Computed values

Within r²SCAN+rVV10 shifted to the HSE06 gap, Rb2B2Se7 (No. 15) is found to have a refractive index at 589 nm (along b) of 2.18, a refractive index at 589 nm (at 15° from c) of 2.22 and a refractive index at 589 nm (at 46° from a) of 2.73.
BiCu3S3 (No. 19) was studied in r²SCAN shifted to the HSE06 gap + SOC, where its refractive index at 589 nm (along a) equals 3.89, its refractive index at 589 nm (along b) equals 3.57 and its refractive index at 589 nm (along c) equals 3.87.
MgCrSi2O6 (P21/c) was studied in r²SCAN+U shifted to the HSE06 gap, where its refractive index at 589 nm (at 39° from c) equals 1.70, its refractive index at 589 nm (at 27° from a) equals 1.71 and its refractive index at 589 nm (along b) equals 1.72.
Within r²SCAN shifted to the HSE06 gap, GdPS (No. 62) is found to have a refractive index at 589 nm (along a) of 3.69, a refractive index at 589 nm (along b) of 3.83 and a refractive index at 589 nm (along c) of 3.26.